DFT results

[r2SCAN meta-GGA] F6Fr2LuTl in Fm-3m: mean electron effective mass = 0.77 electron masses
[r2SCAN meta-GGA] CaZrO3 in I4/mcm: mean electron effective mass = 0.87 electron masses
[r2SCAN meta-GGA] BiF4Rb in Pmmn: mean electron effective mass = 1.70 electron masses
[r2SCAN meta-GGA] Y2MoO6 in P42/mnm: mean electron effective mass = 2.50 electron masses
[r²SCAN+rVV10] Cs2I4InNa in P2/m: mean electron effective mass = 0.60 electron masses
[r²SCAN+rVV10] C20H28Br2N8 in P-1: mean electron effective mass = 3.30 electron masses
[r²SCAN+rVV10] CeFrS2 in R-3m: mean electron effective mass = 0.67 electron masses
[r²SCAN+rVV10] ordered Mg0.5Cd0.5Se in Pmc21: mean electron effective mass = 0.18 electron masses